When Al2AsGaIn2Sb4 (No. 44) is calculated with BEEF-vdW, the formation energy per atom is -0.1 eV atom⁻¹.
When GaSSeTl (No. 186) is calculated with vdW-DF3-opt2, the formation energy per atom is -0.3 eV atom⁻¹.
We ran DFT (LDA) on Br2Zn (No. 164) and found that its formation energy per atom is -1.1 eV atom⁻¹. As measured, Br2Zn (I41/acd) has a formation enthalpy of -328.65 kJ/mol, or -1.1354 eV/atom (298.15 K).
When AlGa2La3Y3Zn3 (No. 44) is calculated with DFT-r2SCAN, the formation energy per atom is -0.5 eV atom⁻¹.
When AgScTe2 (No. 160) is calculated with PET-OMAD-S+D3(BJ) (machine-learned potential), the formation energy per atom is -0.7 eV atom⁻¹.
When In2Ga2PSbAs2 (Pm) is calculated with DFT-r2SCAN, the formation energy per atom is -0.3 eV atom⁻¹.
We ran PET-OMat-S (machine-learned potential) on Cd2Pb4S3Se3 (No. 12) and found that its formation energy per atom is -0.5 eV atom⁻¹.
We ran DFT-PBEsol on Br3LiPb (No. 11) and found that its formation energy per atom is -1.3 eV atom⁻¹.
When CaLa2Ru (No. 166) is calculated with DFT-HSE06, the formation energy per atom is -0.2 eV atom⁻¹.
When AlAsGa3Sb3 (No. 8) is calculated with MS2 (remark: doubtful: it includes the strain energy of another functional's geometry), the formation energy per atom is -0.2 eV atom⁻¹.
When HfSi6Ta2 (No. 21) is calculated with DFT-HSE06 (remark: doubtful: it includes the strain energy of another functional's geometry), the formation energy per atom is -0.5 eV atom⁻¹.
We ran r2SCAN+rVV10 on CuS3ScSn (No. 36) and found that its formation energy per atom is -1.2 eV atom⁻¹.